Computed values

unsupported 6-cation-layer ZrO2 (101) slab cleaved from the tetragonal P42/nmc phase, indexed on a 3.6 × 3.6 × 5.2 Å cell, with 2 H2O taken up on each face, doped with 2 Al for Zr and 1 O vacancy per 45 Å² cell, dopants in the second cation layer
functional: PBEsol on r2SCAN+rVV10 geometries
remark: the same calculation in r2SCAN+rVV10 missed its lab check; includes a lasting rearrangement of the host; the doped film is only metastable with the dopants in the middle
segregation energy from the film's middle (negative if favorable): -0.369 eV per Al